First-principles data

Ta<sub>2</sub>Nb<sub>2</sub>C<sub>3</sub>N in Cmm2, orthorhombic | PET-OMAD-S (machine-learned potential) | atomic volume 11.1 Å³ per atom
TiSnSe<sub>4</sub> in C2/m, monoclinic, sheet, 3-layer | DFT (LDA) | work function 5.92 eV